Computed values

According to LDA, NpB2 (P6/mmm, hexagonal) has a density of states N(E) averaged over approximately E_F ± 0.4 eV of 1.083 states/eV per atom and a largest on-site spin moment of 1.059 Bohr magnetons.
At the r2SCAN+SOC level, a neutral In-on-Ba antisite in Ba2AuIn4Ge3 (P-4m2) (30-atom cell) shows a density of states N(E) averaged over approximately E_F ± 0.4 eV of 0.347 states/eV per atom.
According to HSE, a neutral Sn vacancy in Pt4GaSn (P4/mmm) (24-atom cell) has a density of states N(E) averaged over approximately E_F ± 0.4 eV of 0.316 states/eV per atom.
At the rSCAN level, corundum-type V2O3 shows a density of states N(E) averaged over approximately E_F ± 0.4 eV of 0.502 states/eV per atom, a near-E_F spin polarization of 99.13 % and a largest on-site spin moment of 1.893 Bohr magnetons. Experiment gives it an ordered moment of 1.2 μB (for V).
At the HSE level, neutral antisite Ga on the Pd sublattice in MnPd2Ga (P4/mmm, tetragonal) (supercell size: 32 atoms) shows a density of states N(E) averaged over approximately E_F ± 0.4 eV of 0.328 states/eV per atom, a near-E_F spin polarization of -9.31 %, a total spin moment m_s of the cell of 36.23 Bohr magnetons and a largest on-site spin moment of 4.386 Bohr magnetons.
According to GGA-PBEsol, La6Rh11PtGa3As9 (C222, orthorhombic) has a density of states N(E) averaged over approximately E_F ± 0.4 eV of 0.654 states/eV per atom.
According to GGA-PBEsol, La4BiAsSe2 (P2/m, monoclinic) has a density of states N(E) averaged over approximately E_F ± 0.4 eV of 0.442 states/eV per atom, a modulus of rigidity (Hill average) of 36.50 GPa, a Young's modulus (Voigt–Reuss–Hill average) of 92.87 GPa and a Poisson's ratio (Voigt–Reuss–Hill average) of 0.272.
At the r2SCAN+SOC level, a neutral Pt vacancy (site 2 of 4) in Hf2Pt9Ga (P4/mmm) (24-atom cell) shows a density of states N(E) averaged over approximately E_F ± 0.4 eV of 0.369 states/eV per atom.
According to r²SCAN, RhPdCuAl (F-43m, cubic) has a density of states N(E) averaged over approximately E_F ± 0.4 eV of 0.339 states/eV per atom.
According to HSE, substitutional Hf on the Zr site (15-fold site) in Zr2CoGe2 (C2/m, monoclinic) (25% Hf doping) has a density of states N(E) averaged over approximately E_F ± 0.4 eV of 0.438 states/eV per atom.
At the HSE12s level, Mg3Pt12Ag (P4/mmm, tetragonal) shows a density of states N(E) averaged over approximately E_F ± 0.4 eV of 0.612 states/eV per atom.
At the r²SCAN level, Cu3IrIn8 (Pm-3m, cubic) (remark: doubtful) shows a density of states N(E) averaged over approximately E_F ± 0.4 eV of 0.398 states/eV per atom and an excess enthalpy over a mechanical mixture of Fm-3m IrIn2 and Fm-3m CuIn2 of -1.756 meV per atom.
At the r²SCAN level, a neutral Ni vacancy (site 1 of 4) in TaNi9Sb2 (P4/mmm, tetragonal) (supercell size: 48 atoms) shows a density of states N(E) averaged over approximately E_F ± 0.4 eV of 0.647 states/eV per atom.
According to GGA-PBEsol, Ga substituting for Sn in Ni6SnSe2 (Cm) (1 in 4) has a density of states N(E) averaged over approximately E_F ± 0.4 eV of 0.709 states/eV per atom.
According to GGA-PBEsol, substitutional F on the O site in KLaTa2O6 (Fm-3m, cubic) (16.7% F doping) has a density of states N(E) averaged over approximately E_F ± 0.4 eV of 0.333 states/eV per atom.
According to optB88-vdW, BaSrPdAg3Ga4 (I212121) has a density of states N(E) averaged over approximately E_F ± 0.4 eV of 0.539 states/eV per atom.
At the r²SCAN level, substitutional As on the Nb site (7-fold site) in Nb5Te4 (I4/m, tetragonal) (on 1 of 15 sublattice sites) (remark: doubtful: the cells may differ in a second way, such as a distortion that only some of them made, so their differences needn't come from the stated change) shows a density of states N(E) averaged over approximately E_F ± 0.4 eV of 0.485 states/eV per atom.
At the r2SCAN+rVV10 level, Ga substituting for Ni in Nb3NiS6 (P6322) (1 in 4) shows a density of states N(E) averaged over approximately E_F ± 0.4 eV of 0.330 states/eV per atom, a near-E_F spin polarization of 7.03 %, a total spin moment m_s of the cell of 5.128 Bohr magnetons and a largest on-site spin moment of 1.194 Bohr magnetons.
At the r2SCAN+SOC level, Pb substituting for In (next to 4 In and 3 Ni) in Pd3Ni3In14 (R3m) (1 in 28) (remark: doubtful: the k-mesh, or the interpolation on it, may be too coarse) shows a density of states N(E) averaged over approximately E_F ± 0.4 eV of 0.236 states/eV per atom.
At the rev-vdW-DF2 level, S substituting for Te (next to 3 Hf) in Hf2TaSe4Te2 (P3m1) (1 in 8) shows a density of states N(E) averaged over approximately E_F ± 0.4 eV of 0.309 states/eV per atom.
At the vdW-DF3-opt1 level, a Ba substitutional in body-centered cubic Nb (12.5% Ba doping) shows a density of states N(E) averaged over approximately E_F ± 0.4 eV of 1.243 states/eV per atom.
According to LDA, substitutional Be on the Si site in B20 NiSi (P213, cubic) (25% Be doping) has a density of states N(E) averaged over approximately E_F ± 0.4 eV of 0.316 states/eV per atom.
According to GGA-PBEsol, substitutional Pb on the Bi site (7-fold site) in La3HfBi5 (P63/mcm, hexagonal) (5% Pb doping) has a density of states N(E) averaged over approximately E_F ± 0.4 eV of 0.359 states/eV per atom.
According to r²SCAN, neutral antisite Au on the Mg sublattice in Mg2MnAu9 (P4/mmm, tetragonal) (supercell size: 24 atoms) has a density of states N(E) averaged over approximately E_F ± 0.4 eV of 0.297 states/eV per atom, a near-E_F spin polarization of -9.53 %, a total spin moment m_s of the cell of 9.391 Bohr magnetons and a largest on-site spin moment of 4.494 Bohr magnetons.